Computed values

According to DFT (r2SCAN), CaLa2O4 (Fd-3m) has a direction-averaged hole mass m_h (harmonic mean) of 2.378 m_e.
At the PBEsol+D4+SOC level, Na2ThSb2 (P-3m1) (remark: doubtful) shows a direction-averaged hole mass m_h (harmonic mean) of 0.349 m_e.
At the HLE16 level, YTl2BiSe4 (P2/m) shows a direction-averaged hole mass m_h (harmonic mean) of 0.487 m_e.
According to DFT (r2SCAN), KRb3SeSO6 (P3m1) (remark: doubtful) has a direction-averaged hole mass m_h (harmonic mean) of 6.011 m_e.